formula	space group	system	method	remark	result
Pt2Si	P-62m	Ge substituting for Si (site 1 of 2), 11.1% Ge	GGA-PBEsol	-	D(E) averaged from about 0.4 eV below to about 0.4 eV above EF 0.194 states/eV per atom
AgBrCl	-	freestanding sheet	HSE	doubtful: the run may have ended in a false, metastable or unconverged electronic or spin state	D(E) averaged from about 0.4 eV below to about 0.4 eV above EF 0.704 states/eV per atom
Sr2AgPdNi8	P-6m2	-	rSCAN	-	D(E) averaged from about 0.4 eV below to about 0.4 eV above EF 0.889 states/eV per atom; spin polarization P close to the Fermi level -63.48 %; maximum spin magnetic moment on a single atom 0.662 μB
PtCu3	Pm-3m	Sb substituting for Cu, 1 in 24	r2SCAN+SOC	-	D(E) averaged from about 0.4 eV below to about 0.4 eV above EF 0.316 states/eV per atom
YbRhIn5	P4/mmm	calcium replacing ytterbium, 1-in-4 replacement	r²SCAN	doubtful	D(E) averaged from about 0.4 eV below to about 0.4 eV above EF 1.071 states/eV per atom
Hf3ZrP4	P3m1	-	vdW-DF-cx	-	D(E) averaged from about 0.4 eV below to about 0.4 eV above EF 0.276 states/eV per atom
Mg9La17Y	I4mm	-	BEEF-vdW	-	D(E) averaged from about 0.4 eV below to about 0.4 eV above EF 1.335 states/eV per atom
Sn3Ge7Si2	Cm	neutral germanium vacancy (site 5 of 7), 36-atom supercell	HSE	-	D(E) averaged from about 0.4 eV below to about 0.4 eV above EF 0.150 states/eV per atom
ScZr2Fe	P4mm	hafnium replacing zirconium (13-fold site), 1-in-16 replacement	HISS	-	D(E) averaged from about 0.4 eV below to about 0.4 eV above EF 0.515 states/eV per atom
cubic perovskite BaNbO3	Pm-3m	-	r2SCAN+D3(BJ)-ATM	doubtful	D(E) averaged from about 0.4 eV below to about 0.4 eV above EF 0.288 states/eV per atom
A15 Nb3Si	Pm-3n	-	optB88-vdW	-	D(E) averaged from about 0.4 eV below to about 0.4 eV above EF 1.098 states/eV per atom
Ba3Zr2TaO9	P-3m1	neutral zirconium antisite on the barium site (site 2 of 2), 30-atom supercell	GGA-PBEsol	-	D(E) averaged from about 0.4 eV below to about 0.4 eV above EF 0.270 states/eV per atom
TaSe4	C2/c	neutral selenium antisite on the tantalum site, 30-atom supercell	HSE	-	D(E) averaged from about 0.4 eV below to about 0.4 eV above EF 0.200 states/eV per atom
Y6In2CO	Fm-3m	boron replacing oxygen, 1-in-4 replacement	r2SCAN+D3(BJ)-ATM	-	D(E) averaged from about 0.4 eV below to about 0.4 eV above EF 0.352 states/eV per atom
CaIrCoSi2	I-4m2	neutral calcium antisite on the iridium site, 25-atom supercell	DFT-LDA	-	D(E) averaged from about 0.4 eV below to about 0.4 eV above EF 0.553 states/eV per atom
Heusler Zr2TiAl	-	-	GGA-PBEsol	-	D(E) averaged from about 0.4 eV below to about 0.4 eV above EF 1.253 states/eV per atom; spin polarization P close to the Fermi level 5.49 %; maximum spin magnetic moment on a single atom 0.972 μB